DFT results

1. diffusion of Ni along the Σ9 (221)[1-10] symmetric tilt grain boundary of fcc Al: r2SCAN (remark: this method missed its lab check) energy of the segregated solute minus that at its most stable site in bulk Al -0.76 eV